Compound; Symmetry; System; Method; Result
Mg2CoCd3; R-3m; -; GGA-PBEsol; "density of electronic states g(E) within roughly 0.4 eV on either side of the Fermi level 0.660 states/eV per atom; spin polarization P close to the Fermi level -34.22 %; frequency of the highest optical mode at Γ in the computed cell 264.1 cm⁻¹; largest on-site spin moment 0.864 μ_B"
SrCaGe2O6; Pmma; 2 + 2 superlattice; HISS; calculated electronic band gap 3.73 eV